First-principles data

MACE-MPA-0 (machine-learned potential) gives CaMgW2O8 [I-4] (remark: doubtful: the cell and its end members may not have kept one structure) an energy relative to the composition-weighted average of CaWO4 and MgWO4 in their I41/a forms of 23.40 meV per atom.